Compound, Theory, Remark, Result
glassy Si0.86B0.14Ox, r²SCAN+rVV10, a learned potential made the glass, average Born effective charge of B 2.19 e; average Born effective charge of O -1.58 e; average Born effective charge of Si 3.19 e
amorphous Nb55Si38Bi7 oxide, r²SCAN with HSE06's shift, a learned potential made the glass, calculated Tauc bandgap Eg 4.425 eV; refractive index at a wavelength of 633 nm 1.912
glassy Te0.4Si0.36Ge0.24, r²SCAN+rVV10, a learned potential made the glass; its conductivities tend to be high, 300 K min. thermal conductivity (Cahill-Pohl) 0.40 W/(m K); Cahill-Pohl lower limit to the thermal conductivity at high T 0.42 W/(m K); longitudinal sound velocity 3.27 km/s; transverse sound velocity 1.87 km/s
glassy hafnium zirconium yttrium silicon oxynitride (Hf0.54Zr0.2Y0.15Si0.11O1.065N0.573), r²SCAN+rVV10, a learned potential made the glass, density ρ 7.59 g cm⁻³
glassy silicon boron oxynitride (Si0.9B0.1O0.466N0.99), r²SCAN+rVV10, a learned potential made the glass, "constant-volume specific heat (harmonic approximation, 100 K) 0.181 J/g·K; constant-volume specific heat (harmonic approximation, 150 K) 0.333 J/g·K; constant-volume specific heat (harmonic approximation, 200 K) 0.475 J/g·K; constant-volume specific heat (harmonic approximation, 250 K) 0.600 J/g·K; constant-volume specific heat (harmonic approximation, 300 K) 0.706 J/g·K; constant-volume specific heat (harmonic approximation, 400 K) 0.869 J/g·K"
amorphous Si73Mg27 oxynitride with 23% N, r²SCAN with HSE06's shift, a learned potential made the glass, calculated Tauc bandgap Eg 5.528 eV; refractive index at a wavelength of 633 nm 1.647
glassy Ti0.72Al0.22Zr0.06Ox, r²SCAN, a learned potential made the glass, ε(0) 25.114
amorphous Si50Ta50 oxide, r²SCAN+rVV10, a learned potential made the glass; this method failed its lab check; its conductivities tend to be low, κAF(100 K) 0.335 W/(m K); κAF(150 K) 0.442 W/(m K); κAF(200 K) 0.516 W/(m K); κAF(250 K) 0.570 W/(m K); κAF(400 K) 0.672 W/(m K); κAF(500 K) 0.710 W/(m K)